First-principles data

Calculations on Zr2Pd2InP in I-42d with DFT (LDA) yield a mean atomic volume of 19 A^3/atom.

With GFN1-xTB (tight binding), we obtain for Nb₁₀Ta in C2/m, #12 (+1.5% biaxial strain in the (001) plane) a mean atomic volume of 19 A^3/atom.

Calculations on ZnIr₃La₄ in Pmm2, #25 (+3% uniaxial strain along [100]) with SG4 yield a mean atomic volume of 24 A^3/atom.

With PET-OMAD-S (machine-learned potential), we obtain for Cd3ZnS3Te in P3m1 (at 1 GPa) a mean atomic volume of 25 A^3/atom.